First-principles data

Calculations on tetragonal (P42/nmc) ZrO2 with Ce on 6.25% of the cation sites (clamped to the polar phase's (001) plane at -3% biaxial strain, in its own lowest orientation, one quasi-random Zr30Ce2O64 cell) with r2SCAN+rVV10 yield a volume/cation of 33.31 Å3 and an average in-plane stress (positive = tensile, negative = compressive) of -8.3 GPa. With r2SCAN+rVV10//rev-vdW-DF2, we obtain for the dissociation of adsorbed Ti(NH2)Cl3 into adsorbed Ti(NH2)Cl2 and Cl on the N/Ti-terminated TiN(100) surface (remark: the same calculation in rev-vdW-DF2 missed its lab check) an energy barrier for the surface reaction from the adsorbed initial state of 1.24 eV. Calculations on the reaction Mo(cht)(CO)3 → Mo(cht)(CO)3* (between the inhibitors; Mo(cht)(CO)3 = tricarbonyl(cycloheptatriene)molybdenum) at a full inhibitor layer of ethanol (bound by EtOH → C2H5O* + ½ H2; 5.9 per nm²) on bare Mo(110) (1.54 nm² cell, gas at 10 Pa) with transition-state theory on rev-vdW-DF2//r2SCAN+rVV10 (remark: not checked against measurements; from a constrained structure, not a true saddle; the inhibitors move aside, over an unknown barrier; the top may be a constrained point on the way into the layer; with estimated vibrations) yield a lg(r_net / s⁻¹) per site, competing pathways excluded, T = 150 °C of -22.1, a lg(r_net / s⁻¹) per site, competing pathways excluded, T = 250 °C of -18.6 and a lg(r_net / s⁻¹) per site, competing pathways excluded, T = 350 °C of -16.3. Calculations on a free-standing 0.68 nm thick (110) film of Ir (iridium) (Fm-3m) (5 atomic layers thick, top surface covered by an ordered oxygen overlayer at 9.5 atoms nm⁻², T = 300 K, current ∥ [001]) with PBEsol on rescaled r2SCAN geometries (remark: not checked against measurements; for the clean film: functionals differ widely on its moments) yield a fraction of the adsorbate-free film's ballistic conductance along the same lattice direction of 0.490. Calculations on gaseous Ta(iBu)F4 with PBE0-D3(BJ) yield a d(Ta-C), centre to ligand of 2.122 Å, a shortest Ta-F bond length (center to ligand) of 1.851 Å, a longest Ta–F distance from central atom to ligand of 1.878 Å, an IAO atomic charge at the Ta center of 2.08 e and a Bader charge of the central Ta atom of 3.01 e. With r2SCAN+rVV10, we obtain for a surface Hf atom (bonded to 6 O, and to O of the adsorbate; 1.8 Å below the adsorbate-free surface's top heavy atom; one of 2 alike) beside reacted HCOOH (split into CHO2 (on Hf) and H (on O)) on hydroxylated monoclinic HfO2(-111), with 2.3 terminal OH and 2.3 bridging OH per nm² (coverage 0.76 per nm²) (remark: other products may be lower) a d_min(Hf–O) of 2.07 Å, a maximum Hf–O bond length of 2.26 Å and a d(Hf–O_ads) of 2.22 Å. With HSE06 on r2SCAN+rVV10 geometries, we obtain for a vacuum-separated Hf0.5Zr0.5O2 (010) slab containing 6 cation planes and constructed from the non-centrosymmetric orthorhombic structure (space group Pca2_1) ([001] polar axis, layer-by-layer Hf/Zr ordering, adsorbate-free (2×1) cell) (remark: this method missed its lab check; the k-mesh can miss a band edge) an IE from the bulk valence band edge (two-face mean) of 9.18 eV. Calculations on the Sc_Al defect in wurtzite aluminum nitride (P6_3mc) (electrically neutral) with DFT-r2SCAN yield a Sc-N bond length (3 nearest N atoms) of 2.04 Å, a radial force constant k_r between Sc and each of its 3 nearest N neighbours of 10.8 eV/Å², a separation between scandium and its 4th closest neighboring nitrogen atom of 2.08 Å and a Sc–N stretching force constant for the 4th nearest N atom of 8.4 eV/Å². Calculations on the reaction ScI* + F* + HI(g) → ScI2* + HF(g) at a top Sc atom (originally bonded to 6 F) on sixfold-coordinated site on ScF3(100) (in-plane supercell area: 1.62 nm2) with HSE06-D3(BJ)//r2SCAN+rVV10 (remark: not checked against measurements) yield a reaction energy of ligand uptake of -0.15 eV. With ωB97M-V/SMD//B3LYP-D4, we obtain for the aqueous cleavage of the Si-O bond of Si(NH2)3-OSiH3 (a cluster model of silicon oxynitride) by HF with H3O⁺ (3 further explicit waters, etchant at 1 mol/L, its parts already together, associative path) (remark: this method missed its lab check; probably overstates the barrier, as another protonated group would leave first) a gas-phase ΔE_el part of the activation Gibbs energy at 25 °C of 88.1 kJ/mol, a solvation part of ΔG_act (continuum model, T = 25 °C) of 19.0 kJ/mol, a vibrational zero-point term in the activation Gibbs energy at T = 25 °C of -9.0 kJ/mol, a thermal enthalpy correction to ΔG‡ (excluding ZPE) at 25 °C of 0.4 kJ/mol and an activation entropy term −TΔS‡ at 25 °C of -0.6 kJ/mol. Calculations on cerium-doped HfO2, antipolar orthorhombic phase (Pbca), dopant concentration 6.25% of cation sites (in-plane lattice fixed to the polar phase's (111) plane at -3% biaxial strain, most stable orientation of this phase, one Hf30Ce2O64 special quasirandom structure) with r2SCAN+rVV10 yield a volume/cation of 32.28 Å3 and an average in-plane stress (positive = tensile, negative = compressive) of -13.4 GPa. With transition-state theory with Eckart tunneling on PW6B95-D3(BJ)//ωB97X-D3(BJ), we obtain for OsO4 + HCHO → OsO2(HCOO)(OH) (addition, gas phase) (remark: not checked against measurements; may be far slower at low pressure) a log₁₀ of the rate coefficient in cm³ molecule⁻¹ s⁻¹ at 100 °C in the high-pressure limit of -26.0, a log₁₀ of the rate coefficient in cm³ molecule⁻¹ s⁻¹ at 200 °C in the high-pressure limit of -23.3, a log₁₀ of the rate coefficient in cm³ molecule⁻¹ s⁻¹ at 300 °C in the high-pressure limit of -21.5 and a log₁₀ of the rate coefficient in cm³ molecule⁻¹ s⁻¹ at 400 °C in the high-pressure limit of -20.2. With RPBE//r2SCAN+rVV10, we obtain for the etch step *AlCl + *Cl → AlCl2(g) (the Al is an adatom, and takes Cl from the terrace) on RuAl(110) at a terrace Cl density of 1.0 per nm² (in-plane supercell area: 1.00 nm2) (remark: not checked against measurements; a higher saddle may lie on the way; its electronic state is in doubt; r2SCAN+rVV10's magnetism here may be an artefact; the open-shell product is less sure) a highest overall barrier between any state and a later state, with the desorption step counted of 2.78 eV. With optB88-vdW//rev-vdW-DF2, we obtain for an adlayer of Cp on Co(0001) (0.85 nm² cell) (remark: not checked against measurements) an average formation energy per adsorbed species at 1.2 per square nanometre, relative to CH4 and H2 in the gas phase of 4.37 eV, an average formation energy per adsorbed species at 2.4 per square nanometre, relative to CH4 and H2 in the gas phase of 4.55 eV and an average formation energy per adsorbed species at 3.5 per square nanometre, relative to CH4 and H2 in the gas phase of 4.81 eV. Calculations on RuCl2(CO)4⁺ → CO⁺ + RuCl2(CO)3 (gas phase) with ωB97M-V//ωB97X-D3(BJ) (remark: not checked against measurements) yield a dissociation energy at 0 K of 6.26 eV. With r2SCAN+rVV10, we obtain for wurtzite Al0.67Sc0.33N alloyed with Ga at 16.7% of the cation sites ((0001) film, in-plane biaxial strain +2%, a single quasi-random Al24Sc16Ga8N48 configuration) a mass density of 3.793 g/cc, an effective polar phonon frequency (⊥ c) of 573 1/cm and an ω_eff,∥ of the polar phonons (∥ c) of 441 1/cm. Calculations on gaseous Cu(NH2)2 (name: diamidocopper) with B2GP-PLYP-D3(BJ)//ωB97X-D3(BJ) (remark: not checked against measurements) yield an adiabatic IE with rearrangement upon ionization of 7.05 eV. With DFT-r2SCAN, we obtain for an O atom (bonded to 3 In and 1 Zn at 2.06 to 2.27 Å) in InGaZnO4 in a low-density amorphous state at 5.24 g/cm³ (quenched structure 5, no defects) (remark: such values missed their lab check; a learned potential made the glass) a ¹⁷O QCC (C_Q) of 3.71 MHz and a η_Q of 0.35. With r2SCAN+rVV10, we obtain for the reaction HF(g) → HF(surface, split or whole) on fluorinated rutile SnO2(110), with 4.7 terminal F and 4.7 bridging F per nm², after adsorbing 1.6 HF per nm² (1.29 nm² cell) (remark: not checked against measurements; sensitive to the slab's thickness) a mean reaction energy between zero coverage and this coverage of -0.49 eV and a mean differential reaction energy over the coverage step from 0.8 per nm² to this coverage of -0.49 eV. With rev-vdW-DF2, we obtain for CH3N(CH)CH3* → CH3N(CH)CH2* + H* on Cu(111) a C–H distance in the transition state, breaking bond of 1.81 Å, a ν‡ (magnitude of the imaginary frequency, fixed slab) of 721 1/cm, a net Bader charge on the adsorbate in the activated complex of -0.33 e and a ΔZPE‡ (forward) of -0.19 eV. Calculations on W (tungsten) (Im-3m) ((100) biaxial tension, equal in-plane strains, zero out-of-plane normal stress) with DFT-r2SCAN (remark: not checked against measurements) yield a first-peak true stress of the perfect crystal in biaxial tension of 35.8 GPa, a biaxial engineering strain at peak stress of 9 % and an ideal biaxial strength normalised to the biaxial modulus (σ_max/M) of 0.057. Calculations on the reaction O-H* + HfCpCl3 → O-HfCl3* + CpH (HfCpCl3 = trichloro(cyclopentadienyl)hafnium) on Cu2O(100) with 5.6 bridging OH per nm² (a model of copper's native oxide) (1.43 nm² cell) with rev-vdW-DF2//r2SCAN+rVV10 (remark: not checked against measurements) yield a reaction energy before product desorption, relative to the separated reactants of -0.72 eV, an overall energy change of reaction from isolated reactants to isolated products of -0.61 eV and a by-product desorption energy of 0.11 eV. With B2GP-PLYP-D3(BJ)//ωB97X-D3(BJ), we obtain for the gas-phase dissociative ionization e⁻ + ZrF2(NH2) → ZrF(NH2) + F⁺ + 2 e⁻ (remark: not checked against measurements; a ground state's spin is unsure) a minimum energy thermochemically required for the reaction at 0 K of 24.41 eV. With DFT-r2SCAN, we obtain for interfacial C at coincident Cu(111)/Ru(0001) (one impurity atom per 0.72 nm², near-coincidence match of 13:12 surface cells, in-plane rotation 16.1°, misfit accommodated by straining the ruthenium -2.7% and -2.7%) (remark: not checked against measurements; an idealized interface, with no sites tried inside the Ru; the conductor would break within itself first) a free-surface segregation energy from an interstitial site in bulk Cu (negative if bound) (solute on the Ru fracture surface) of -2.34 eV.